Calculated properties

compound  space group  functional  arithmetic mean of the Voigt and Reuss shear moduli [GPa]  Young's modulus (Voigt–Reuss–Hill average) [GPa]  elastic constant C11 [GPa]  elastic constant C12 [GPa]  elastic constant C13 [GPa]  elastic constant C33 [GPa]
IrV8  I4/mmm  MACE-MPA-0 (machine-learned potential)  66.04  179.5  330.7  155.0  159.1  305.0